First-principles data

We ran MACE-MPA-0+D3(BJ) (machine-learned potential) on monoclinic Rb$_2$Ag$_2$SiGeO$_6$ [C2, no. 5] and found that its volume is 16.2 Å³/atom.